According to GGA-PBEsol, the Ti2TaW2Mo4 (100) surface (C2/m) (6.4 Å film) has a surface energy σ of 3.4 J/m^2. According to PET-OMAD-S (machine-learned potential), the (100) surface of Cs2PbBr4 (C2/m) (18.7 Å film) has a surface energy σ of 0.1 J/m^2. At the r²SCAN level, the TiNbGe (10-10) surface (P-62m) (11.9 Å film) shows a surface energy σ of 2.4 J/m^2. At the GGA-PBEsol level, the cobalt pyrovanadate (010) surface (C2/m) (8.5 Å film) shows a surface energy σ of 0.5 J/m^2. According to MACE-MPA-0 (machine-learned potential), the Cs3ReO4 (100) surface (I-42m) (16.8 Å film) has a surface energy σ of 0.2 J/m^2. According to LAK, the ordered PbS0.5Se0.5 (110) surface (I41/amd) (4.2 Å film) (remark: doubtful: it includes the strain energy of another functional's geometry) has a surface energy σ of 0.2 J/m^2. According to GGA-PBEsol, the NbRu3 (0001) surface (P63/mmc) (8.7 Å film) has a surface energy σ of 2.4 J/m^2. At the GGA-PBEsol level, the ZrHgS2 (100) surface (C2/c) (12.4 Å film) shows a surface energy σ of 0.4 J/m^2. At the r²SCAN level, the BeHgS2 (100) surface (Pna21) (6.4 Å film) shows a surface energy σ of 0.3 J/m^2. At the PET-MAD-S 1.6 (machine-learned potential) level, the Pb4SnSe4Te (11-20) surface (R-3m) (8.7 Å film) shows a surface energy σ of 0.3 J/m^2. According to HISS+SOC, the Mg2ZnSSe2 (100) surface (Cmc21) (12.3 Å film) (remark: doubtful: it includes the strain energy of another functional's geometry) has a surface energy σ of 0.5 J/m^2. According to EAM (force field), the (110) surface of TaMo8 (I4/mmm) (6.7 Å film) has a surface energy σ of 2.1 J/m^2. At the MEAM (force field) level, the ZrCu3 (0001) surface (P63/mmc) (8.4 Å film) shows a surface energy σ of 1.4 J/m^2. At the PET-OMat-S (machine-learned potential) level, the PtSn2 (010) surface (P21/c) (6.6 Å film) shows a surface energy σ of 0.6 J/m^2. At the PET-OMat-S (machine-learned potential) level, the Fe4ZnGa (010) surface (C2/m) (6.0 Å film) shows a surface energy σ of 1.9 J/m^2. According to GGA-PBEsol, the YAl (001) surface (Cmcm) (8.8 Å film) has a surface energy σ of 1.3 J/m^2.